Ru (P63/mmc), carbon atoms inserted at random interstitial positions, concentration of 3.1 per 100 host sites by DFT-PBEsol → typical C–C NN distance 5.07 Å, typical distance d(C–Ru) to the closest Ru atom 1.98 Å, typical Ru–Ru NN distance 2.60 Å
WSi2 (I4/mmm), C randomly substituted for Si, concentration 18% on the silicon sublattice, 12.2 per 100 sites overall by DFT-PBEsol (remark: the lattice partly rebuilt itself on relaxing; a cell changed shape, which a film might not allow; some light atoms bonded to each other) → typical C–C NN distance 3.05 Å, typical distance d(C–W) to the closest W atom 2.18 Å, typical distance d(C–Si) to the closest Si atom 2.04 Å, typical W–W NN distance 3.04 Å, typical distance d(W–Si) to the closest Si atom 2.55 Å, typical Si–Si NN distance 2.53 Å
Ta (Im-3m), carbon atoms inserted at random interstitial positions, concentration of 3.0 per 100 host sites by DFT-PBEsol → typical C–C NN distance 5.04 Å, typical distance d(C–Ta) to the closest Ta atom 2.05 Å, typical Ta–Ta NN distance 2.80 Å
Ti (P63/mmc), carbon atoms inserted at random interstitial positions, concentration of 3.1 per 100 host sites by DFT-PBEsol → typical C–C NN distance 4.90 Å, typical distance d(C–Ti) to the closest Ti atom 2.07 Å, typical Ti–Ti NN distance 2.83 Å